Simulation summary

Tl4LaY3Te8 [R-3m, #166] | r2SCAN+rVV10 | average net Bader charge per Tl atom: 0.50 e | average net Bader charge per La atom: 1.71 e | average net Bader charge per Y atom: 1.86 e | average net Bader charge per Te atom: -1.16 e